Calculated properties

When LiInGeAs in R-3m is calculated with r2SCAN+rVV10, the net magnetic moment is 0.00 μB/atom.